zinc-blende cadmium sulfide (F-43m), C substituting for Cd by DD-RSH-CAM => minimum C–S interatomic distance in charge state +2 1.71 Å, off-center distance of the C dopant, charge state +2 0.86 Å, minimum C–S interatomic distance in charge state +1 1.77 Å, off-center distance of the C dopant, charge state +1 0.71 Å, minimum C–S interatomic distance in charge state 0 1.69 Å, off-center distance of the C dopant, charge state 0 1.95 Å
2H-molybdenum disulfide (P6_3/mmc), C substituting for Mo by HSE06 => minimum C–S interatomic distance in charge state 0 1.83 Å, off-center distance of the C dopant, charge state 0 0.87 Å, minimum C–S interatomic distance in charge state -1 1.82 Å, off-center distance of the C dopant, charge state -1 0.81 Å, minimum C–S interatomic distance in charge state -2 1.82 Å, off-center distance of the C dopant, charge state -2 0.78 Å